According to DFT (r2SCAN), AlNbO4 (F-43m) (remark: without LO-TO splitting) has a highest zone-center phonon frequency of 1043 cm-1.

At the DFT (r2SCAN) level, Ti2InN (R-3m) (on the lattice of Hf2InN) (remark: without LO-TO splitting) shows a highest zone-center phonon frequency of 510 cm-1.

According to MACE-MPA-0 (machine-learned potential), CuGaAl (P4/nmm, No. 129) has a formation energy of -0.14 eV/atom.

According to vdW-DF2, TiAl (Fd-3m) has a lowest optical phonon at the zone centre (negative if imaginary) of 177.6 cm⁻¹.

According to hybrid DFT (HSE06), Cd3SSeTe (Cm) has a formation energy of -0.70 eV/atom.

According to DFT-PBEsol, LaTiC (Pmmn, No. 59) has a bulk modulus of 53 GPa.

According to DFT-PBEsol, NbW3Si8 (Pmmm) has a bulk modulus of 219 GPa.

According to DFT-PBEsol, Rb2TlInO4 (P2/m) (-2% biaxial strain in the (010) plane) has an energy relative to the unstrained cell of 6.201 meV/atom and a mean in-plane stress, positive in tension of -3.158 GPa.

At the MS-B86bl level, Hf2ZnN (R-3m) (-2.4% biaxial strain in the (0001) plane) shows a density of states within about 0.2 eV of the Fermi level of 0.429 states/eV per atom, a mean Fermi velocity of 4.570 10⁵ m/s, an energy relative to the unstrained cell of 16.01 meV/atom and a mean in-plane stress, positive in tension of -6.952 GPa.

According to DFT (r2SCAN), MgSc2HfO6 (R3, No. 146) has a highest zone-centre vibration of the computed cell of 676.5 cm⁻¹.

At the DFT (r2SCAN) level, InGa2AlP4 (P-42m) (on the lattice of InGa2AlAs4) shows a theoretical band gap of 1.29 eV.

According to PBEsol+U, AuCoS2 (R-3m, No. 166) (remark: doubtful: the gap is so narrow that the bands may be inverted) has a hole mass (harmonic mean over directions) of 0.561 m_e.

According to GAM, silicon arsenide (I4mm, No. 107) has a lowest optical phonon at the zone centre (negative if imaginary) of 233.8 cm⁻¹.

At the DFT-PBEsol level, GaAl3P3Sb (Cm) (-2% uniaxial strain along [010]) shows a lowest optical phonon at the zone centre (negative if imaginary) of 51.37 cm⁻¹.

According to GW (G₀W₀@r2SCAN), Co4P4SeS3 (R3) (+2.4% biaxial strain in the (10-10) plane, other dimensions held) has a theoretical band gap of 1.65 eV.

According to SOGGA, barium metaniobate (C2/m, No. 12) has a hole mass (harmonic mean over directions) of 1.296 m_e.

According to MS-PBEl, Ga3AlN2P2 (P3m1, No. 156) (+0.75% uniaxial strain along [11-20]) has a density of states within about 0.2 eV of the Fermi level of 0.071 states/eV per atom.

According to evGW0@r2SCAN, Pb2Hg4Se3S3 (P1) has a theoretical band gap of 2.02 eV.

At the PET-OMat-S (machine-learned potential) level, ScZr4NbSi4 (P4/m, No. 83) shows a shear modulus (Hill average) of 83.94 GPa, a Young's modulus (Hill average) of 207.4 GPa, an elastic constant C11 of 246.3 GPa, an elastic constant C12 of 69.54 GPa, an elastic constant C13 of 86.43 GPa and an elastic constant C33 of 199.5 GPa.

At the hybrid DFT (HSE06) level, PdPtGe (F-43m, No. 216) (remark: doubtful: it includes the strain energy of another functional's geometry) shows a formation energy of -0.57 eV/atom.

According to hybrid DFT (HSE06), ZrAuCu4 (F-43m, No. 216) (remark: doubtful: it includes the strain energy of another functional's geometry) has a formation energy of -0.27 eV/atom.

According to r2SCAN+D4, BiSbTe2S (P2/m, No. 10) has a hole mass (harmonic mean over directions) of 0.159 m_e.

According to SOGGA11, SrBeSbH (P3m1, No. 156) has a mean electron effective mass of 0.46 m_e.

According to DFT-PBEsol, Cu2CdGeS2Te2 (Fmm2, No. 42) has a bulk modulus of 63 GPa.